Calculated properties

crystal; space group; case; method; remark; electron effective mass [m0]
C10H4N4S4; P21/c, monoclinic; -; HSE06+D3(BJ); -; 3.03
C3H6N10O3; P1, triclinic; -; HSE06+D3(BJ); doubtful; 6.32
tetragonal SrSnO3; I4/mcm; -; rMS-RPBEl; -; 0.29
Li2CN2; I4/mmm, tetragonal; +0.5% biaxial strain in the (001) plane; DFT-LDA; -; 0.70
CdCuNaS2; P3m1, trigonal; at 4.5 GPa; HSE06 hybrid DFT; -; 0.22
Pb3SnHgSe5; R3m; -; OFR2; -; 0.21
HfPt2Se5Te; Cm; -; rev-vdW-DF2; doubtful: the gap is so narrow that the bands may be inverted; 0.66
AlOsKH6; P312, trigonal; -; HSEsol; -; 0.88
CuKPb2S2F2; P-4m2, tetragonal; -; HSE06 hybrid DFT; -; 0.47
monoclinic Y2O3; C2/m, monoclinic; -; GLLB-SC; -; 1.15
SrMn2F6; P-31m; -; DFT (PBEsol); -; 0.53
AgNaO2; Pmmm, orthorhombic; -; PBEsol+D3(BJ); -; 0.58
PbI2; -; freestanding sheet, -1% biaxial strain in its plane; DFT-LDA; -; 0.23
CdPb2S2Se; Imm2, orthorhombic; +0.75% shear strain between [001] and [100]; r2SCAN meta-GGA; doubtful; 0.19
AlIn5P6; Pm, monoclinic; +2.25% biaxial strain in the (010) plane, other dimensions held; GLLB-SC; -; 0.09
HgMgTe2; C2/c, monoclinic; -; r2SCAN meta-GGA; doubtful; 0.40
CI3F; Pnma, orthorhombic; -; HSE06+D3(BJ); doubtful; 1.90
C5H13Cl3N2Zn; P21; -; DFT-LDA; -; 1.11
Nb2Mg3O8; C2/m, monoclinic; -; DFT (PBEsol); -; 2.30
SnHf2GeO8; I-4m2, tetragonal; +1.5% shear strain between [110] and [001]; vdW-DF2; -; 0.44
C12H16CdN2S8; C2/m; -1.6% biaxial strain in the (010) plane; r²SCAN+rVV10; doubtful; 1.56
PtRbO6I; P312, trigonal; -; r2SCAN meta-GGA; doubtful; 1.98
Sb4TeSe3Cl4; P3m1; -0.8% biaxial strain in the (0001) plane; DFT-LDA; -; 0.20
SnCd4SiO8; P2/m, monoclinic; at 1.5 GPa; optB88-vdW; -; 0.15
Zr2N2Te; Immm, orthorhombic; -; SOGGA11; doubtful; 0.34
C2Cl16Si6; P-1, triclinic; -; HSE06+D3; doubtful; 1.61
AlLuH6; R-3m, rhombohedral; at 4 GPa; DFT-LDA; -; 0.26
AgYSe2; C2/m, monoclinic; on the lattice of YAgS2; TASK; -; 0.84
Mo2HfSe8; P-3m1, trigonal; -; HSE06+D3; -; 0.63
CdZnTe2; P-4m2, tetragonal; +3% uniaxial strain along [110], other dimensions held; r2SCAN meta-GGA; -; 0.09
Zn4SeTe2S; Cm, monoclinic; -0.8% uniaxial strain along [001]; SG4; -; 0.12
Sc3BiO6; R-3, rhombohedral; -; DFT-LDA; -; 1.79